Calculations on K2HAsO4·6H2O (Cc) with r²SCAN yield a K 3p electron count per atom (filled states) of 6.0, a DOS-weighted average of E − E_VBM over occupied K 3p states of -10.52 eV, a H 1s electron count per atom (filled states) of 0.4, a DOS-weighted average of E − E_VBM over occupied H 1s states of -6.07 eV, an As 4s electron count per atom (filled states) of 0.5 and a DOS-weighted average of E − E_VBM over occupied As 4s states of -7.91 eV.
Calculations on Ac2SeSF2 (P-3m1) with HSE06 yield a calculated energy band gap of 3.16 eV.
Calculations on Sr2CoSbN (P4/mmm) with r²SCAN yield a D_calc of 5.31 g/cm^3.
Calculations on Ag2CuBrCl3 (R-3m) with r²SCAN+U yield a minimum Cu–Cl interatomic distance of 2.28 Å, a minimum Cu–Br interatomic distance of 2.46 Å and a minimum Ag–Cl interatomic distance of 2.71 Å.
Calculations on MgTi2O4 (P1) with r²SCAN+U yield a Ti 3d electron count per atom (filled states) of 2.2, a DOS-weighted average of E − E_VBM over occupied Ti 3d states of -3.51 eV, an O 2p electron count per atom (filled states) of 5.1 and a DOS-weighted average of E − E_VBM over occupied O 2p states of -5.10 eV.
Calculations on ordered In0.5Ga0.5Sn (P4/mmm) with r²SCAN yield a spectral width of the hyperbolic regime of 0.00 eV and an average imaginary part of the interband relative permittivity (800–2500 nm) of 46.
With r²SCAN, we obtain for Sc2Zr2Rh3 (R-3m) a Sc-3d N(EF) per eV per Sc atom of 0.47, a Zr-4d N(EF) per eV per Zr atom of 0.62 and a Rh-4d N(EF) per eV per Rh atom of 0.16.
Calculations on La2Ni3CuSn4 (P-4m2) with r²SCAN yield a calculated energy band gap of 0.00 eV.
With r²SCAN, we obtain for V2GaGe2 (Cmce) a magnetic moment of 0.00 μB per atom.
Calculations on ordered Li2Se0.5S0.5 (I41/amd) with r²SCAN yield a hole effective mass in the ab plane of 1.2 mₑ and an effective mass of holes in the c direction of 1.1 mₑ.
Calculations on Sc5TaC4 (C2/m) with r²SCAN yield a shear modulus G of 99.3 GPa, a Young's modulus of 238 GPa, a Poisson's coefficient ν of 0.20, a D_calc of 5.07 g/cm^3, an inverse volume compressibility of 131 GPa and a universal anisotropy index A^U of 0.11.
Calculations on BaBi2S4 (Cmcm) with r²SCAN+rVV10 yield a ratio of bulk to shear moduli (K/G) of 2.40, a longitudinal speed of sound of 3.97 km s⁻¹, a sound velocity vT (shear mode) of 2.06 km s⁻¹, an average sound speed v_avg of 2.30 km s⁻¹, a T_Debye of 228 K and a minimal lattice thermal conductivity (k_min) of 0.50 W/(m·K).
Calculations on LiCaVF6 (P312) with r²SCAN+U yield a site-projected magnetic moment of V of 1.54 μ_B.
Calculations on LuNiGa2 (Cmcm) with r²SCAN yield a C_abs/V of a small sphere in water (400–700 nm) of 16 μm²/μm³ and a C_abs/V of a small sphere in water (700–1350 nm) of 5.2 μm²/μm³.
With r²SCAN, we obtain for Ca4Rh3 (C2/c) a shortest Rh–Rh distance of 2.55 Å and a minimum Ca–Rh interatomic distance of 2.83 Å.
With r²SCAN, we obtain for ZrTiSi2 (Pmn21) a C_abs/V of a small sphere in water (400–700 nm) of 15 μm²/μm³ and a C_abs/V of a small sphere in water (700–1350 nm) of 5.1 μm²/μm³.